First-principles data

- hexagonal Sr₃NBi (space group P6₃/mmc, No. 194), (11-20) facet, 7.2 Å thin film: MACE-MPA-0+D3(BJ) (machine-learned potential) surface energy 0.7 J/m2
- tetragonal tin telluride (SnTe₃) (space group P4/nmm, No. 129), (001) facet, 12.9 Å thin film: r2SCAN meta-GGA surface energy 0.1 J/m2